DFT results

We ran LDA on antipolar ZrO2 (orthorhombic, Pbca, No. 61) with an overall Ge cation-site occupancy of 12.5% and dopants filling consecutive cation planes in sequence parallel to the polar phase's ac plane (stress-free, Zr28Ge4O64 cell) (remark: not checked against measurements; the monoclinic phase is strongly distorted) and found that its ΔE relative to the monoclinic phase is 69.7 meV per formula unit. We ran LDA on Ge-substituted HfO2 with the tetragonal P42/nmc structure and an Ge cation fraction of 25% (stress-free, one quasi-random Hf24Ge8O64 cell) (remark: the same calculation in r2SCAN+rVV10 missed its lab check; the monoclinic phase is strongly distorted; the tetragonal cell is distorted, and is tetragonal only on average) and found that its ΔE relative to the monoclinic phase is 8.4 meV per formula unit. When antipolar orthorhombic Pbca ZrO2 with cation fractions of 12.5% gallium and 12.5% niobium (stress-free, one quasi-random Zr24Ga4Nb4O64 cell) is calculated with r²SCAN+rVV10 (remark: not checked against measurements), the ΔE relative to the monoclinic phase is 53.9 meV per formula unit. When the P42/nmc polymorph of ZrO2 with an overall cation-site La occupancy of 12.5%, a compensating O-site vacancy fraction of 3.12% and the dopants ordered to fill contiguous cation planes one at a time, perpendicular to the polar polymorph's c axis (stress-free, Zr28La4O62 cell) is calculated with LDA (remark: the same calculation in r2SCAN+rVV10 missed its lab check; the tetragonal cell is distorted, and is tetragonal only on average), the ΔE relative to the monoclinic phase is -60.8 meV per formula unit. We ran LDA on non-polar orthorhombic HfO2 (space group Pbcn) doped with 37.5 cat.% Sn (stress-free, one quasi-random Hf20Sn12O64 cell) (remark: not checked against measurements; the monoclinic phase is strongly distorted) and found that its ΔE relative to the monoclinic phase is 19.6 meV per formula unit. When Ti-substituted Pbca Hf0.5Zr0.5O2 (antipolar orthorhombic), Ti/(all cations) = 37.5% (stress-free, one quasi-random Ti12Hf10Zr10O64 cell) is calculated with r²SCAN+rVV10 (remark: not checked against measurements), the ΔE relative to the monoclinic phase is 62.1 meV per formula unit. We ran HSE06 on r²SCAN+rVV10 geometries on non-polar orthorhombic HfO2 (space group Pbcn) doped with 18.8 cat.% Ge (stress-free, one quasi-random Hf26Ge6O64 cell) (remark: not checked against measurements; the monoclinic phase is strongly distorted) and found that its ΔE relative to the monoclinic phase is 11.9 meV per formula unit. We ran r²SCAN+rVV10 on Nd:ZrO2 in the antipolar Pbca phase, 18.8 cation% Nd, with compensating V_O on 4.69% of O sites (stress-free, one quasi-random Zr26Nd6O61 cell) (remark: not checked against measurements) and found that its ΔE relative to the monoclinic phase is -14.1 meV per formula unit.